First-principles data

Calculations on a neutral Ga vacancy defect (site 1 of 2) in In2GaAlP4 [#6] (cell size N_atoms = 32) with r²SCAN yield a mean outward relaxation of the nearest neighbours around the defect of -0.118 angstrom and a maximum host-atom displacement Δr_max of 0.268 angstrom.
Calculations on a neutral In vacancy defect (site 4 of 4) in In4Ga3As7 [#1] (cell size N_atoms = 28) with r²SCAN yield a mean outward relaxation of the nearest neighbours around the defect of -0.318 angstrom and a maximum host-atom displacement Δr_max of 0.351 angstrom.
With r²SCAN, we obtain for a neutral Cs vacancy defect in Cs2CuAuCl2Br4 [#139] (cell size N_atoms = 30) a mean outward relaxation of the nearest neighbours around the defect of 0.008 angstrom and a maximum host-atom displacement Δr_max of 0.068 angstrom.
Calculations on a neutral Se antisite on the S site in Rb2As2SSe3 [#1] (cell size N_atoms = 32) with HSE yield a mean outward relaxation of the nearest neighbours around the defect of 0.072 angstrom and a maximum host-atom displacement Δr_max of 0.158 angstrom.
With r²SCAN, we obtain for a neutral Se-on-Sc antisite (next to 1 Au and 5 Se) in Sc4AuSe3 [P2/c] (32-atom cell) a mean outward relaxation of the nearest neighbours around the defect of 0.221 angstrom and a maximum host-atom displacement Δr_max of 1.065 angstrom.
With r²SCAN, we obtain for a neutral Sr vacancy defect (site 2 of 2) in Sr3Al2SnO9 [#164] (cell size N_atoms = 45) a mean outward relaxation of the nearest neighbours around the defect of 0.092 angstrom and a maximum host-atom displacement Δr_max of 0.112 angstrom.
Calculations on a neutral Co vacancy in Zr3Co2In3 [P31m] (24-atom cell) with r²SCAN yield a mean outward relaxation of the nearest neighbours around the defect of 0.012 angstrom and a maximum host-atom displacement Δr_max of 0.086 angstrom.
With GGA-PBEsol, we obtain for a neutral vanadium vacancy defect in HfVCo4 [#216] (cell size N_atoms = 24) a mean outward relaxation of the nearest neighbours around the defect of 0.023 angstrom and a maximum host-atom displacement Δr_max of 0.238 angstrom.
Calculations on a neutral Ti vacancy defect (next to 4 Ge, 6 Si and 4 Ta) in Ti2Ta2Ge3Si5 [#5] (cell size N_atoms = 24) with r²SCAN yield a mean outward relaxation of the nearest neighbours around the defect of -0.018 angstrom and a maximum host-atom displacement Δr_max of 0.145 angstrom.
Calculations on a neutral In antisite on the Te site (site 1 of 3) in In3Ga2Te5 [#12] (cell size N_atoms = 30) with r²SCAN yield a mean outward relaxation of the nearest neighbours around the defect of -0.051 angstrom and a maximum host-atom displacement Δr_max of 0.111 angstrom.
Calculations on a neutral C vacancy defect in Y2CI2 [#164] (cell size N_atoms = 45) with r2SCAN+D3(BJ) yield a mean outward relaxation of the nearest neighbours around the defect of 0.168 angstrom and a maximum host-atom displacement Δr_max of 0.181 angstrom.
With GGA-PBEsol, we obtain for a neutral C vacancy in ScCo2NiC [P4/mmm] (30-atom cell) a mean outward relaxation of the nearest neighbours around the defect of -0.040 angstrom and a maximum host-atom displacement Δr_max of 0.095 angstrom.
With r²SCAN, we obtain for a neutral Al vacancy (site 1 of 3) in Ga4Al3As6Sb [Cm] (56-atom cell) a mean outward relaxation of the nearest neighbours around the defect of -0.172 angstrom and a maximum host-atom displacement Δr_max of 0.383 angstrom.
With r²SCAN, we obtain for a neutral Cu vacancy defect in TaIr2Cu [#123] (cell size N_atoms = 32) a mean outward relaxation of the nearest neighbours around the defect of -0.025 angstrom and a maximum host-atom displacement Δr_max of 0.069 angstrom.
With r²SCAN, we obtain for a neutral Pt vacancy defect (next to 3 Mo and 9 Pt) in MoPt5 [#189] (cell size N_atoms = 36) a mean outward relaxation of the nearest neighbours around the defect of -0.052 angstrom and a maximum host-atom displacement Δr_max of 0.107 angstrom.
Calculations on a neutral Ge vacancy defect in A15 Mo3Ge (cell size N_atoms = 32) with GGA-PBEsol yield a mean outward relaxation of the nearest neighbours around the defect of -0.051 angstrom and a maximum host-atom displacement Δr_max of 0.052 angstrom.
With r2SCAN+rVV10, we obtain for a neutral Se vacancy defect (site 3 of 3) in Mo2SSe3 [#25] (cell size N_atoms = 48) a mean outward relaxation of the nearest neighbours around the defect of -0.046 angstrom and a maximum host-atom displacement Δr_max of 0.103 angstrom.
Calculations on a neutral Ga antisite on the Ru site in Sr2RuGa [#160] (cell size N_atoms = 28) with r²SCAN yield a mean outward relaxation of the nearest neighbours around the defect of 0.070 angstrom and a maximum host-atom displacement Δr_max of 0.070 angstrom.
With r²SCAN, we obtain for a neutral P vacancy defect (site 3 of 4) in GaAlB2P4 [#8] (cell size N_atoms = 32) a mean outward relaxation of the nearest neighbours around the defect of 0.214 angstrom and a maximum host-atom displacement Δr_max of 1.735 angstrom.
With r²SCAN, we obtain for a neutral Sb vacancy in ScZn2SbO6 [R3] (40-atom cell) a mean outward relaxation of the nearest neighbours around the defect of 0.186 angstrom and a maximum host-atom displacement Δr_max of 0.321 angstrom.
With r²SCAN, we obtain for a neutral As vacancy defect (site 2 of 3) in Ga5AlP3As3 [#156] (cell size N_atoms = 36) a mean outward relaxation of the nearest neighbours around the defect of -0.240 angstrom and a maximum host-atom displacement Δr_max of 0.360 angstrom.
Calculations on a neutral Pb vacancy defect (site 1 of 2) in PbSnSe2 [#2] (cell size N_atoms = 24) with GGA-PBEsol yield a mean outward relaxation of the nearest neighbours around the defect of 0.041 angstrom and a maximum host-atom displacement Δr_max of 0.120 angstrom.
Calculations on a neutral Cu-on-Pd antisite (site 5 of 5) in TaPd14Cu [P4/mmm] (32-atom cell) with r²SCAN yield a mean outward relaxation of the nearest neighbours around the defect of -0.034 angstrom and a maximum host-atom displacement Δr_max of 0.121 angstrom.
Calculations on a neutral In vacancy defect (site 2 of 2) in MoPt12In3 [#123] (cell size N_atoms = 32) with r²SCAN yield a mean outward relaxation of the nearest neighbours around the defect of -0.062 angstrom and a maximum host-atom displacement Δr_max of 0.140 angstrom.
Calculations on a neutral Pt antisite on the Sc site in ScPt2Zn [#139] (cell size N_atoms = 32) with r²SCAN yield a mean outward relaxation of the nearest neighbours around the defect of -0.036 angstrom and a maximum host-atom displacement Δr_max of 0.118 angstrom.
With r2SCAN+D3(BJ), we obtain for a neutral Sb antisite on the I site in SbTeI [#12] (cell size N_atoms = 36) a mean outward relaxation of the nearest neighbours around the defect of -0.349 angstrom and a maximum host-atom displacement Δr_max of 0.963 angstrom.
With r²SCAN, we obtain for a neutral Al antisite on the La site in LaIr2Al3 [#63] (cell size N_atoms = 24) a mean outward relaxation of the nearest neighbours around the defect of -0.066 angstrom and a maximum host-atom displacement Δr_max of 0.583 angstrom.
Calculations on a neutral Cd-on-Pb antisite (site 3 of 4) in Pb4Cd3S7 [Cm] (42-atom cell) with r²SCAN yield a mean outward relaxation of the nearest neighbours around the defect of -0.166 angstrom and a maximum host-atom displacement Δr_max of 0.172 angstrom.
With HSE, we obtain for a neutral O vacancy (site 7 of 8) in CsH5P2O8 [P-1] (32-atom cell) a mean outward relaxation of the nearest neighbours around the defect of -0.997 angstrom and a maximum host-atom displacement Δr_max of 1.028 angstrom.
With r²SCAN, we obtain for a neutral Ir-on-Hf antisite in HfIr2In [I4/mmm] (32-atom cell) a mean outward relaxation of the nearest neighbours around the defect of -0.048 angstrom and a maximum host-atom displacement Δr_max of 0.090 angstrom.
Calculations on a neutral Nb vacancy (site 5 of 6) in TaNb6MoC4 [P3m1] (48-atom cell) with r²SCAN yield a mean outward relaxation of the nearest neighbours around the defect of 0.069 angstrom and a maximum host-atom displacement Δr_max of 0.090 angstrom.
Calculations on a neutral Hf vacancy defect (12-fold site) in Hf5Se4 [#87] (cell size N_atoms = 27) with r²SCAN yield a mean outward relaxation of the nearest neighbours around the defect of -0.059 angstrom and a maximum host-atom displacement Δr_max of 0.099 angstrom.